Simulation summary

Calculations on the etch step (*O)SiF2(CH3) + HF(g) + H2O(g) → *OH + H2O(g) + SiF3(CH3)(g) (HF breaking the last Si-O back bond, with H2O as the proton's relay) on SiO2(101) surface in the α-cristobalite phase with a silanol number of 4.9 OH/nm² (single silanols) (A_cell = 1.63 nm²) with HSE06-D3(BJ)//r2SCAN+rVV10 with a CCSD(T) cluster correction (remark: not checked against measurements) yield a co-adsorption energy of both molecules before reaction (negative if bound) of -1.24 eV, a reaction energy (from the separated reactants to the separated products) of 0.06 eV, a reaction energy (from the separated reactants to the adsorbed products, before desorption) of -0.93 eV and a desorption energy of both gaseous products of 0.99 eV. With rev-vdW-DF2//r2SCAN+rVV10, we obtain for the reaction N-WCl4* + NH3 + NH3 → N-WCl3(NH2)* + NH3·HCl (co-reactant's ligand exchange; following N-H* + WCl5 → N-WCl4* + HCl; the grafted W is bonded to one N of the surface; one surface proton has also moved) on NH2/NH-terminated β-Si3N4(0001) (6.0 NH2 nm⁻², 6.0 NH nm⁻²) (in-plane supercell area 1.50 nm²) (remark: not checked against measurements) a co-adsorption energy of both molecules before reaction (negative if bound) of -1.24 eV and a reaction energy (from the separated reactants to the adsorbed products, before desorption) of -0.60 eV.